{"formula": "Ta7Mo", "sg": "R-3m", "case": "neutral Ta vacancy (next to 14 Ta), 32-atom cell", "xc": "DFT-PBEsol", "DOS near EF (about ±0.4 eV) [states/eV per atom]": 1.124}